cubic TiBaO3 by LDA (remark: doubtful: it includes the strain energy of another functional's geometry) -> relative total energy (Amm2 phase taken as zero) -6.79 meV per atom
CsNbO3 (P4mm) by PBE -> relative total energy (Amm2 phase taken as zero) -60.41 meV per atom
Sr2ZrTiO6 (I4/m) by PBEsol -> relative total energy (Amm2 phase taken as zero) -28.72 meV per atom
ZnMgO2 (P3m1) by MACE-MPA-0 (machine-learned potential) -> relative total energy (Amm2 phase taken as zero) -33.95 meV per atom
Fe2OF3 (Pmn21) by CHGNet 0.3.0 (machine-learned potential) (remark: not the ground state) -> relative total energy (Amm2 phase taken as zero) -6.25 meV per atom
B2 CoFe (Pm-3m) by r2SCAN (remark: doubtful: it includes the strain energy of another functional's geometry) -> relative total energy (Amm2 phase taken as zero) -94.22 meV per atom
KNbO3 (P4mm) by PBE -> relative total energy (Amm2 phase taken as zero) 2.15 meV per atom
TiZrPb2O6 (R3m) by r2SCAN (remark: doubtful: it includes the strain energy of another functional's geometry) -> relative total energy (Amm2 phase taken as zero) -5.23 meV per atom
TiSnBa2O6 (P4mm) by PBE+U -> relative total energy (Amm2 phase taken as zero) -3.53 meV per atom
Sr2ZrHfO6 (P4mm) by PBE (remark: doubtful: it includes the strain energy of another functional's geometry) -> relative total energy (Amm2 phase taken as zero) -0.25 meV per atom